B2GP-PLYP-D3(BJ)//ωB97X-D3(BJ) run on the gas-phase ion-pair formation e⁻ + SiF2BrI → SiF2I⁺ + Br⁻ + e⁻ (remark: not checked against measurements) finished: minimum energy thermochemically required for the reaction at 0 K = 8.81 eV